Calculated properties

According to DFT-HSE06, interstitial H (charge 0; as H on metal; nearest metals Zn at 1.7 Å, Zn at 1.8 Å, In at 2.4 Å, Zn at 2.5 Å and In at 3.2 Å) in a-InGaZnO4 (remark: not checked against measurements; a learned potential made the glass) has a formation energy of this charge state above the mean of its two neighbours, positive if never stable, hydride only at -1 of 2.23 eV.